Simulation summary

compound, case, method, energy difference E(S = 1) minus E(S = 0) [kJ/mol]
gaseous Hf(C9H16NO2)2(NEt2)2 (C9H16NO2 has SMILES COCCCN=C(C)C=C(C)[O-]), "of the crystal in space group C2/c, Z = 2 (primitive cell), hypothetical packing adopted from the Zr analogue", r2SCAN on an unrelaxed geometry taken from a crystal, 254